Calculated properties

1. BaSc2Te4O12 [P-1], -1.2% uniaxial strain along [100]: mBEEF absorption edge at α = 10 μm⁻¹ 4.259 eV, R(589 nm) 11.48 %, n(589 nm) 2.025, absorption index k at 589 nm 0.000, n(193 nm) 2.232, absorption index k at 193 nm 1.216
2. PbCu3InS4 [Ama2]: PBEsol absorption edge at α = 10 μm⁻¹ 1.515 eV, R(589 nm) 39.51 %, n(589 nm) 3.776, absorption index k at 589 nm 1.470, n(193 nm) 1.713, absorption index k at 193 nm 2.160